First-principles data

r2SCAN+D3(BJ) run on alpha-tin(II) oxide in #129, antimony-on-tin substitution (Sb_Sn), 25% Sb-doped finished: density of states within about 0.4 eV of the Fermi level = 0.187 states/eV per atom
HSE06@PBE run on hafnium dioxide (HfO₂) in #137, (100) facet, 8.8 Å slab finished: ionization potential = 6.25 eV
PBE run on HfSnO4 in Cmmm finished: volume = 12.7 Å³ per atom
r²SCAN run on W12PS11Se12, sheet finished: largest spin moment on one atom = 0.189 μB
revPBE+D3(BJ) run on Mg₄H₂O₅ in #164, two-dimensional (2D) nanosheet, 1 monolayer (remark: doubtful) finished: calculated band gap = 3.40 eV
PBE run on ordered Sn₀.₈₇₅Si₀.₁₂₅ in #215, neutral silicon-site vacancy (V_Si), 32-atom supercell, Sn-rich conditions finished: formation energy = 1.17 eV
PBEsol+D3(BJ) run on CdZnCl4 in C2/m finished: formation energy = -1.30 eV per atom
PBE0@PBE run on ZnCdSSe in #156, (112̄0) facet, 4.1 Å slab finished: electron affinity = 3.07 eV